When a metal with a share of the trapped electrons at an O vacancy holding one H (charge -1; with two electrons trapped on metals) in In2O3 in the amorphous phase is calculated with HSE06 ΔSCF on r²SCAN geometries (remark: not checked against measurements; a learned potential made the glass; most sites may ionize in a larger cell; some sites aren't minima in HSE06; some sites include a lasting rearrangement of the glass; most sites are probably less stable than at charge +1), the 1σ spread of the In 3d core-level binding-energy shift over 17 sites where that atom is In is 0.25 eV.
When a metal with a share of the trapped electrons at interstitial H (charge -1; with two electrons trapped on metals) in a-In–Ga–Zn–O with cation ratio In:Ga:Zn = 1:4:1 is calculated with HSE06 ΔSCF on r²SCAN geometries (remark: not checked against measurements; a learned potential made the glass; some sites may ionize in a larger cell; some sites aren't minima in HSE06; most sites include a lasting rearrangement of the glass; most sites are probably less stable than at charge +1), the 1σ spread of the In 3d core-level binding-energy shift over 33 sites where that atom is In is 0.29 eV.
We ran HSE06 ΔSCF on r²SCAN geometries on a metal with a share of the trapped electrons at an O vacancy holding one H (charge -1; with two electrons trapped on metals) in a-In–Ga–Zn–O with cation ratio In:Ga:Zn = 1:3:6 (remark: not checked against measurements; a learned potential made the glass; most sites may ionize in a larger cell; some sites aren't minima in HSE06; some sites include a lasting rearrangement of the glass; most sites are probably less stable than at charge +1) and found that its 1σ spread of the In 3d core-level binding-energy shift over 8 sites where that atom is In is 0.34 eV.
When the metal atom (of those within 4 Å) whose 1s level changes most at interstitial H (charge +1) in amorphous indium-gallium oxide (3:1 In:Ga) is calculated with LAK ΔSCF on r²SCAN geometries (remark: not checked against measurements; a learned potential made the glass; some sites include a lasting rearrangement of the glass), the 1σ spread of the In 3d core-level binding-energy shift over 25 sites where that atom is In is 0.31 eV.
We ran LAK ΔSCF on r²SCAN geometries on a metal with a share of the trapped electrons at interstitial H (charge -1; with two electrons trapped on metals) in a-In–Ga–Zn–O with cation ratio In:Ga:Zn = 2:1:3 (remark: not checked against measurements; a learned potential made the glass; some sites may ionize in a larger cell; some sites aren't minima in HSE06; most sites include a lasting rearrangement of the glass; most sites are probably less stable than at charge +1) and found that its 1σ spread of the In 3d core-level binding-energy shift over 29 sites where that atom is In is 0.32 eV.